Relaxed structures from a DFT study of the ligand transfer F* + AlCl(CH3)2 → Cl* + AlF(CH3)2, which hands Cl to a top Hf atom (originally bonded to 6 F) on HfF4(100)

They can include metastable forms and reference structures, such as a clean host or a free molecule. Learned potentials proposed many of the starting structures, and made any amorphous part.

A slab (AlC2ClF128H6Hf32), relaxed in r2SCAN+rVV10 with the first 54 atoms held:
170
Lattice="12.5099 0 0 -3.1301 12.1119 0 0 0 30" pbc="T T F"
F 6.862 3.337 6
F -0.847 4.198 6.009
F -0.958 9.393 6
F 3.844 10.254 6.009
F 12.185 1.041 6.611
F 3.534 3.062 6.595
F 4.365 7.097 6.611
F 8.224 9.118 6.595
F 9.27 5.714 6.898
F 1.45 11.769 6.898
F 7.005 0.626 7.086
F -0.815 6.682 7.086
F 9.272 3.13 7.294
F 1.452 9.186 7.294
Hf 7.364 2.529 7.61
Hf 10.753 4.718 7.566
Hf -0.456 8.585 7.61
Hf 2.933 10.774 7.566
F 1.586 2.205 8.095
F 6.276 8.261 8.095
F 4.196 5.037 8.199
F 8.885 11.093 8.199
F 5.468 2.561 8.308
F 10.158 8.617 8.308
F 11.482 2.902 8.389
F 3.661 8.958 8.389
Hf -0.117 1.059 8.47
Hf 3.429 3.119 8.461
Hf 4.573 7.115 8.47
Hf 8.118 9.175 8.461
F 7.421 4.031 8.985
F -0.319 5.206 9.028
F -0.399 10.087 8.985
F 4.371 11.262 9.028
F 1.973 4.347 9.243
F 6.662 10.404 9.243
F 10.512 0.708 9.254
F 3.602 1.217 9.28
F 8.157 1.512 9.276
F 6.129 6.044 9.302
F 2.691 6.764 9.254
F 8.292 7.274 9.28
F 0.337 7.568 9.277
F -1.691 12.1 9.302
F 9.638 5.04 9.384
F 1.818 11.096 9.384
F 0.243 1.979 10.409
F 4.248 3.604 10.396
Hf 7.881 5.522 10.368
Hf 1.084 5.927 10.354
F 4.932 8.034 10.409
F 8.938 9.661 10.396
Hf 0.06 11.578 10.368
Hf 5.774 11.983 10.354
F 7.157 0.291 11.417
F 6.282 4.603 11.417
F 2.774 5.403 11.429
F -0.666 6.373 11.408
F -1.533 10.654 11.413
F 7.473 11.456 11.401
F 4.665 0.394 11.506
F 2.288 0.92 11.519
F 9.443 1.508 11.522
F 8.661 3.918 11.467
F 0.6 4.208 11.453
F 9.353 6.45 11.499
F 6.976 6.977 11.524
F 1.613 7.57 11.513
F 0.848 9.969 11.456
F 5.308 10.254 11.45
F 0.003 0.395 12.34
Hf 0.912 2.279 12.333
F 2.779 3.085 12.344
Hf 4.384 4.428 12.319
Hf 5.604 8.324 12.335
Hf 9.071 10.487 12.306
F 4.685 6.448 12.362
F 7.473 9.138 12.377
F 5.161 2.577 12.743
F 11.422 2.571 12.722
F 3.601 8.633 12.699
F 9.859 8.63 12.739
Hf 5.962 0.717 13.11
F 7.549 2.069 13.061
Hf 9.428 2.87 13.131
F 10.335 4.756 13.074
Hf 10.654 6.767 13.106
F -0.263 8.125 13.11
Hf 1.614 8.924 13.124
F 2.515 10.81 13.079
F 0.906 3.617 13.942
F 5.7 4.776 13.936
F -0.204 5.788 13.928
F 5.559 9.674 13.922
F -2.142 10.829 13.918
F 7.84 11.002 13.941
F 4.042 0.541 14.003
F 9.697 0.992 14.047
F 1.626 1.225 14.018
F 8.083 4.17 14.035
F 3.183 4.846 14.008
F 8.702 6.573 13.98
F 1.938 7.026 13.997
F 0.258 10.266 13.969
F 4.448 11.834 13.972
F 6.291 7.282 14.052
F 6.119 1.486 15.027
F 10.19 3.208 15.043
F -1.741 7.468 15.037
Hf 1.438 5.292 15.087
Hf 7.166 5.698 15.104
F 2.322 9.241 15.061
Hf 6.101 11.306 15.076
Hf -0.661 11.741 15.06
F 7.06 9.71 15.947
F 0.729 0.001 16.146
F -1.104 9.97 16.123
F 8.338 0.728 16.199
F 2.132 3.648 16.181
F 6.745 3.922 16.212
F -0.203 4.478 16.157
F 8.925 5.211 16.181
F 5.378 6.003 16.204
F 0.51 6.859 16.167
F 4.522 10.392 16.198
F 1.067 11.263 16.182
F 2.858 1.176 16.387
F 2.831 6.044 16.374
F 7.533 7.181 16.443
F 7.492 12.097 16.424
Hf 6.915 2.001 16.973
Hf 10.458 4.126 16.973
Hf -0.969 8.085 16.963
F 9.524 8.49 16.983
Hf 2.603 10.161 17.01
F 11.482 2.283 17.086
F 4.881 2.356 17.071
F 6.2 0.067 17.283
F 8.803 2.893 17.256
F 3.387 8.278 17.344
F 0.883 9.011 17.294
F 10.876 6.15 17.377
Hf 12.03 0.465 17.804
Hf 2.988 2.649 17.833
F 5.724 8.052 17.845
Hf 7.637 8.879 17.812
F 3.985 4.44 17.918
Hf 4.324 6.512 17.866
F 9.053 10.602 18.109
F 1.233 1.439 18.272
F 6.614 10.373 18.468
F 6.85 2.153 18.836
F 10.604 4.004 18.839
F -1.108 8.367 18.813
F 1.704 3.916 18.865
F 2.61 10.227 18.884
F 2.691 6.389 19.108
F 3.627 1.835 19.398
F 8.167 7.992 19.379
F 11.229 0.769 19.466
Cl 5.725 5.883 19.644
H -0.562 6.063 19.677
Al 1.819 5.182 20.2
C 0.066 5.899 20.552
H 3.923 3.947 21.066
H 0.134 6.859 21.073
H -0.492 5.222 21.205
C 3.066 4.471 21.493
H 3.467 5.26 22.135
H 2.552 3.763 22.151

A slab (AlC2ClF128H6Hf32), relaxed in r2SCAN+rVV10 with the first 54 atoms held:
170
Lattice="12.5099 0 0 -3.1301 12.1119 0 0 0 30" pbc="T T F"
F 6.862 3.337 6
F -0.847 4.198 6.009
F -0.958 9.393 6
F 3.844 10.254 6.009
F 12.185 1.041 6.611
F 3.534 3.062 6.595
F 4.365 7.097 6.611
F 8.224 9.118 6.595
F 9.27 5.714 6.898
F 1.45 11.769 6.898
F 7.005 0.626 7.086
F -0.815 6.682 7.086
F 9.272 3.13 7.294
F 1.452 9.186 7.294
Hf 7.364 2.529 7.61
Hf 10.753 4.718 7.566
Hf -0.456 8.585 7.61
Hf 2.933 10.774 7.566
F 1.586 2.205 8.095
F 6.276 8.261 8.095
F 4.196 5.037 8.199
F 8.885 11.093 8.199
F 5.468 2.561 8.308
F 10.158 8.617 8.308
F 11.482 2.902 8.389
F 3.661 8.958 8.389
Hf -0.117 1.059 8.47
Hf 3.429 3.119 8.461
Hf 4.573 7.115 8.47
Hf 8.118 9.175 8.461
F 7.421 4.031 8.985
F -0.319 5.206 9.028
F -0.399 10.087 8.985
F 4.371 11.262 9.028
F 1.973 4.347 9.243
F 6.662 10.404 9.243
F 10.512 0.708 9.254
F 3.602 1.217 9.28
F 8.157 1.512 9.276
F 6.129 6.044 9.302
F 2.691 6.764 9.254
F 8.292 7.274 9.28
F 0.337 7.568 9.277
F -1.691 12.1 9.302
F 9.638 5.04 9.384
F 1.818 11.096 9.384
F 0.243 1.979 10.409
F 4.248 3.604 10.396
Hf 7.881 5.522 10.368
Hf 1.084 5.927 10.354
F 4.932 8.034 10.409
F 8.938 9.661 10.396
Hf 0.06 11.578 10.368
Hf 5.774 11.983 10.354
F 7.153 0.315 11.412
F 8.649 3.904 11.447
F 0.609 4.204 11.441
F 6.286 4.606 11.424
F 2.785 5.407 11.411
F -0.664 6.35 11.425
F -1.532 10.645 11.409
F 7.469 11.457 11.408
F 4.672 0.394 11.498
F 2.289 0.913 11.522
F 9.424 1.507 11.528
F 9.345 6.453 11.518
F 6.976 6.979 11.524
F 1.62 7.583 11.494
F 0.847 9.984 11.477
F 5.301 10.257 11.456
F 0.009 0.385 12.335
Hf 0.913 2.273 12.329
F 2.781 3.079 12.34
Hf 4.389 4.428 12.316
Hf 5.604 8.325 12.34
Hf 9.075 10.483 12.304
F 4.692 6.454 12.364
F 7.472 9.139 12.366
F 11.417 2.559 12.703
F 3.601 8.639 12.713
F 9.85 8.627 12.745
F 5.164 2.578 12.761
F 10.35 4.749 13.016
Hf 5.958 0.708 13.112
F 7.545 2.082 13.13
Hf 9.424 2.883 13.121
Hf 10.65 6.768 13.119
F -0.275 8.113 13.064
Hf 1.604 8.913 13.125
F 2.496 10.809 13.12
F 0.879 3.642 13.901
F 3.178 4.882 13.944
F 5.594 9.654 13.942
F -2.127 10.814 13.92
F 4.5 11.826 13.892
F 3.984 0.51 13.957
F 9.737 1.009 14.043
F 1.596 1.232 14.032
F 8.096 4.242 13.996
F 5.684 4.798 13.965
F -0.29 5.801 14.041
F 1.887 7.001 13.959
F 0.241 10.199 14.045
F 7.863 10.989 13.953
F 8.786 6.586 14.073
F 6.319 7.265 14.063
F 6.054 1.372 15.046
F 10.205 3.24 15.022
Hf 1.461 5.25 15.081
F -1.689 7.647 15.078
F 2.325 9.208 15.056
Hf 6.123 11.328 15.062
Hf -0.675 11.742 15.078
Hf 7.152 5.699 15.151
F 2.326 3.624 16.001
F 7.061 9.75 16.024
F 8.294 0.744 16.135
F 6.762 3.853 16.128
F 4.526 10.455 16.139
F -2.453 12.098 16.121
F -0.124 4.424 16.182
F 0.574 6.874 16.151
F -1.12 9.981 16.243
F 1.095 11.276 16.157
F 8.866 5.172 16.255
F 2.882 6.043 16.297
F 10.584 0.034 16.442
F 2.832 1.147 16.412
F 5.472 5.953 16.397
F 7.638 7.279 16.403
Hf -0.881 8.038 16.942
Hf 6.884 1.994 16.983
Hf 10.474 4.097 16.962
Hf 2.647 10.183 16.957
F 11.531 2.291 17.136
F 4.881 2.421 17.093
F 3.552 8.328 17.137
F 8.827 2.85 17.232
F 10.897 6.114 17.207
F 6.196 0.067 17.348
F 0.904 9.056 17.307
F 9.719 8.387 17.461
Hf 12.024 0.453 17.826
Hf 2.897 2.671 17.854
Hf 7.598 8.83 17.887
Hf 4.141 6.541 17.95
F 5.806 7.794 18.012
F 3.908 4.508 18.056
F 8.929 10.574 18.093
F 1.287 1.184 18.365
F 1.44 3.756 18.444
F 6.465 10.237 18.514
F 2.198 6.792 18.696
F 6.891 2.19 18.842
F 10.523 4.084 18.833
F 2.768 10.115 18.825
F -0.389 7.608 18.863
F 11.127 0.724 19.444
F 3.61 1.986 19.452
F 8.082 8.032 19.52
Al 0.987 7.086 20.047
H -0.082 4.734 20.172
Cl 4.691 6.353 20.219
H 1.025 9.604 20.623
C 0.474 5.401 20.829
C 1.419 8.68 21.051
H 1.358 4.853 21.169
H 2.495 8.829 21.167
H -0.145 5.582 21.713
H 1.001 8.584 22.057

A slab (ClF127Hf32), relaxed in r2SCAN+rVV10 with the first 54 atoms held:
160
Lattice="12.5099 0 0 -3.1301 12.1119 0 0 0 30" pbc="T T F"
F 6.862 3.337 6
F -0.847 4.198 6.009
F -0.958 9.393 6
F 3.844 10.254 6.009
F 12.185 1.041 6.611
F 3.534 3.062 6.595
F 4.365 7.097 6.611
F 8.224 9.118 6.595
F 9.27 5.714 6.898
F 1.45 11.769 6.898
F 7.005 0.626 7.086
F -0.815 6.682 7.086
F 9.272 3.13 7.294
F 1.452 9.186 7.294
Hf 7.364 2.529 7.61
Hf 10.753 4.718 7.566
Hf -0.456 8.585 7.61
Hf 2.933 10.774 7.566
F 1.586 2.205 8.095
F 6.276 8.261 8.095
F 4.196 5.037 8.199
F 8.885 11.093 8.199
F 5.468 2.561 8.308
F 10.158 8.617 8.308
F 11.482 2.902 8.389
F 3.661 8.958 8.389
Hf -0.117 1.059 8.47
Hf 3.429 3.119 8.461
Hf 4.573 7.115 8.47
Hf 8.118 9.175 8.461
F 7.421 4.031 8.985
F -0.319 5.206 9.028
F -0.399 10.087 8.985
F 4.371 11.262 9.028
F 1.973 4.347 9.243
F 6.662 10.404 9.243
F 10.512 0.708 9.254
F 3.602 1.217 9.28
F 8.157 1.512 9.276
F 6.129 6.044 9.302
F 2.691 6.764 9.254
F 8.292 7.274 9.28
F 0.337 7.568 9.277
F -1.691 12.1 9.302
F 9.638 5.04 9.384
F 1.818 11.096 9.384
F 0.243 1.979 10.409
F 4.248 3.604 10.396
Hf 7.881 5.522 10.368
Hf 1.084 5.927 10.354
F 4.932 8.034 10.409
F 8.938 9.661 10.396
Hf 0.06 11.578 10.368
Hf 5.774 11.983 10.354
F 7.162 0.313 11.428
F 8.667 3.906 11.447
F 6.282 4.6 11.406
F 2.765 5.395 11.439
F -0.661 6.367 11.414
F 0.85 9.957 11.437
F 5.304 10.262 11.446
F -1.528 10.658 11.425
F 7.476 11.46 11.402
F 4.666 0.39 11.502
F 2.288 0.922 11.522
F 9.434 1.509 11.529
F 0.601 4.199 11.459
F 9.348 6.445 11.515
F 6.975 6.98 11.513
F 1.628 7.564 11.505
F 0.009 0.392 12.347
Hf 0.912 2.276 12.339
Hf 4.385 4.427 12.319
Hf 5.608 8.325 12.328
Hf 9.074 10.485 12.305
F 2.779 3.081 12.359
F 4.679 6.447 12.351
F 7.478 9.14 12.364
F 5.164 2.569 12.73
F 11.424 2.564 12.747
F 3.607 8.63 12.695
F 9.875 8.637 12.734
Hf 5.961 0.716 13.117
F 7.546 2.079 13.124
Hf 9.418 2.885 13.127
F 10.357 4.753 13.065
Hf 10.651 6.768 13.122
F -0.251 8.106 13.103
Hf 1.618 8.915 13.102
F 2.517 10.809 13.058
F 5.697 4.77 13.901
F -0.205 5.782 13.949
F 5.57 9.688 13.91
F 0.238 10.259 13.922
F 7.852 10.991 13.941
F 4.033 0.527 13.978
F 9.716 0.99 14.034
F 1.626 1.214 14.04
F 0.909 3.609 13.96
F 8.089 4.254 13.953
F 3.18 4.827 14.039
F 8.731 6.614 14.018
F 1.939 7.005 14.012
F 6.31 7.293 14.015
F -2.157 10.832 13.951
F 4.445 11.845 13.98
F -1.71 7.491 15.048
F 2.315 9.243 15.008
Hf -0.634 11.713 15.047
F 6.061 1.467 15.058
F 10.106 3.223 15.061
Hf 1.432 5.277 15.099
Hf 7.139 5.712 15.107
Hf 6.117 11.314 15.063
F 7.055 9.719 15.964
F 6.782 3.86 16.083
F 5.341 6.016 16.086
F -1.088 9.956 16.137
F 1.084 11.198 16.138
F 0.828 0.032 16.241
F 8.364 0.777 16.185
F 2.083 3.603 16.239
F -0.236 4.453 16.153
F 8.878 5.234 16.212
F 0.521 6.828 16.196
F 4.557 10.451 16.176
F 2.992 1.15 16.376
F 7.484 7.227 16.439
F 7.516 12.097 16.412
F 2.829 5.958 16.451
Hf 6.929 1.998 16.973
Hf 10.42 4.148 16.987
Hf -0.952 8.076 16.99
F 3.55 8.265 17.048
Hf 2.657 10.108 16.972
F 11.377 2.269 17.071
F 4.901 2.6 17.146
F 9.536 8.477 17.05
F 6.157 0.07 17.227
F 8.767 2.932 17.343
F 0.934 8.977 17.295
F 10.863 6.151 17.368
Hf 12.026 0.494 17.79
Hf 3.023 2.589 17.813
Hf 7.608 8.857 17.842
Hf 4.302 6.46 17.907
F 5.751 7.927 18.1
F 9.015 10.634 18.093
F 1.159 1.714 18.204
F 3.267 4.468 18.385
F 6.567 10.36 18.443
F 6.857 1.979 18.839
F 10.679 4.03 18.841
F -1.031 8.295 18.848
F 2.778 10.13 18.836
Cl 6.034 5.159 18.919
F 3.507 1.719 19.4
F 3.263 6.961 19.384
F 8.209 8.078 19.439
F 11.356 0.78 19.508
